DFT results

rSCAN predicts that BaPtAs in P-6m2 has a N(E) within ~0.2 eV of EF of 0.626 states/eV per atom and a Fermi-surface average of vF of 4.646 10⁵ m/s.
PBEsol predicts that VMoSi3Ge in Cm (+4.5% (100) biaxial strain) has a N(E) within ~0.2 eV of EF of 0.383 states/eV per atom, a strain-induced change in total energy of 63.35 meV per atom and a mean in-plane stress σ∥ (positive = tensile) of 15.58 GPa.
OFR2 predicts that MgZn2Ga3 in Cmmm has a N(E) within ~0.2 eV of EF of 0.339 states/eV per atom.
mBEEF gives Al2RuGa3 in R-3m (on the lattice of Mg2RuGa3) a N(E) within ~0.2 eV of EF of 0.520 states/eV per atom.
vdW-DF3-opt2 predicts that RuGaGe in F-43m has a N(E) within ~0.2 eV of EF of 0.602 states/eV per atom and a Fermi-surface average of vF of 6.623 10⁵ m/s.
r²SCAN gives BaPdAlSi2 in I-4m2 (with the lattice vectors of CaPdAlSi2) a N(E) within ~0.2 eV of EF of 0.240 states/eV per atom, a directionally averaged bare plasma frequency of 4.287 eV, a bare in-plane plasma frequency ωp,ab of 4.697 eV, a ħω_p,c of 3.319 eV, a ρ0λ averaged over transport directions of 20.06 10⁻¹⁶ Ω m² and a basal-plane ρλ of 17.70 10⁻¹⁶ Ω m².
OFR2 predicts that HfAu2Zn in P4/mmm has a N(E) within ~0.2 eV of EF of 0.604 states/eV per atom and a Fermi-surface average of vF of 6.075 10⁵ m/s.
PBEsol predicts that Cr2InB2 in Cmmm (ε_[010] = +4.5%, uniaxial) has a N(E) within ~0.2 eV of EF of 0.710 states/eV per atom, a strain-induced change in total energy of 11.36 meV per atom and an applied uniaxial stress (σ > 0 for tension) of 7.349 GPa.
r²SCAN gives YMn2Cu in R3m a N(E) within ~0.2 eV of EF of 0.415 states/eV per atom and a Fermi-surface average of vF of 1.934 10⁵ m/s.
GAM predicts that HfPtNiSi2 in I-4m2 has a N(E) within ~0.2 eV of EF of 0.556 states/eV per atom, an arithmetic mean of the Voigt and Reuss shear moduli of 82.33 GPa, a modulus of elasticity (Hill average) of 218.8 GPa, a C11 of 245.5 GPa, a C12 of 202.3 GPa and a C13 of 167.6 GPa.
PBEsol+U predicts that HgO in R3m (with the lattice vectors of CdO) has a N(E) within ~0.2 eV of EF of 0.105 states/eV per atom.
r²SCAN gives BaAl in Pm-3m a N(E) within ~0.2 eV of EF of 0.820 states/eV per atom and a Fermi-surface average of vF of 4.999 10⁵ m/s.